With r2SCAN+U, we obtain for monoclinic Cr4Sn3Ru(PO4)8 [No. 8] a volume of 12 Å3/atom.

With r²SCAN, we obtain for monoclinic Ta5Pt [No. 12] a volume of 17 Å3/atom.

Calculations on cubic Mg16Te15 [No. 217] (spin-restricted) with r2SCAN+rVV10 yield a volume of 33 Å3/atom.

Calculations on orthorhombic Zn2TeS [No. 33] with r2SCAN+rVV10 yield a volume of 23 Å3/atom.